DFT results

Compound  System  Theory  N–O distance (bond broken in the reaction) [angstrom]  Mayer bond order (MBO) of the N–O bond cleaved during the reaction  r_Mo–O (bond formed during the reaction) [angstrom]  Mo-O MBO (bond formed on reaction)
reactant complex of the gas-phase oxygen transfer MoCp(CO)(NO) + N2O → MoOCp(CO)(NO) + N2  spin singlet  ωB97X-D3(BJ)  1.18  1.82  4.42  0.02